crystal & symmetry & case & method & remark & result \\
\hline
half-Heusler BiRhZr & - & (1 0 0) face & r2SCAN & may be polar & γ$_{surf}$ 1.73 J/m2 \\
rhombohedral MoNS & R$\bar{3}$m, No. 166 & temperature: 300 & r2SCAN+rVV10 & - & isotopically pure average lattice thermal conductivity at 300 K (r2SCAN, BTE) 85.29 W m⁻¹ K⁻¹; relative weight of four-phonon processes in the scattering of heat-conducting phonons at 300 K (r2SCAN Boltzmann transport) 1.1 %; Λ$_{50}$ at 300 K (phonon BTE, r2SCAN) 172.2 nm \\
tetragonal GeHg$_{2}$Te$_{4}$ & I$\bar{4}$, No. 82 & temperature: 600, bands: hse06, carriers: electrons, doping: 19 & phonons at Γ and the response to a field (r2SCAN+rVV10) & - & static dielectric constant used in AMSET 19.0; effective polar optical phonon energy ħω_po 12 meV \\
ZnGa2SnAs4 & I-42m & start: r²SCAN, carriers: electrons & G0W0@r2SCAN, with spin-orbit coupling where it matters, at 300 K & - & m*$_{DOS}$ (electrons, G0W0) 0.05 m0 \\
rhombohedral BHgSe & R$\bar{3}$m, No. 166 & - & r2SCAN+rVV10 & - & current spin polarization P (majority minus minority) 0.00 %; RMS Fermi velocity v$_{F}$,rms 4.37 10⁵ m/s; lowest plasma frequency ω$_{p}$ along any direction 0.57 eV; ρλ 115.5 10⁻¹⁶ Ω m²; (ρλ)_min (best transport axis) 82.6 10⁻¹⁶ Ω m²; resistivity–mean free path product along the least favorable axis 562.4 10⁻¹⁶ Ω m² \\
tetragonal Ag$_{2}$As$_{3}$BiNi$_{2}$O$_{12}$ & I4$_{1}$/acd, No. 142 & (1 0 0) face & r2SCAN+U & may be polar & γ$_{surf}$ 0.85 J/m2 \\
tetragonal Fe$_{6}$HTi$_{6}$ & P4/mmm, No. 123 & double counting: fixed, bands: r2scan, kelvin: 600 & r2SCAN+DMFT at 600 K with a fixed double counting, paramagnetic, with an assumed rate for phonons & with mostly assumed scattering & electrical resistivity at 600 K from dynamical mean-field theory 79 μΩ cm; thermopower at 600 K from DMFT 14 μV/K \\
Zr(CN2)2 & Pbcn & - & r2SCAN+rVV10 & - & shear elastic modulus 19 GPa; Young's modulus E 50 GPa \\